MS-PBEl predicts that orthorhombic AuTa (space group #59) has a volume per atom of 17.2 Å³ per atom.

mBEEF gives LaYBi2 (space group R-3m) (+0.5% biaxial strain in the (10-10) plane) a density of states N(E) averaged over approximately EF ± 0.2 eV of 0.123 states/eV per atom.

PBEsol0 gives monoclinic Ga2Lu2SiGe3O14 (space group #12) (remark: doubtful: it includes the strain energy of another functional's geometry) an E_mix (ref. Lu4SiGe3O14 and Ga4SiGe3O14, both R-3m) of -7.259 meV/atom.

DFT (r2SCAN) gives Sn2Ge3SiN8 (space group R3m) (+0.75% uniaxial strain along [0001]) a lowest zone-centre optic mode frequency (negative when imaginary) of 120.3 cm-1, an average κL at 300 K of 12.21 W/(m·K), a κph(300 K) perpendicular to the c axis of 12.57 W/(m·K), a c-axis component of the lattice thermal conductivity tensor at 300 K of 11.49 W/(m·K) and an isotropic average of the lattice thermal conductivity tensor at 300 K in the absence of isotopic disorder of 12.49 W/(m·K).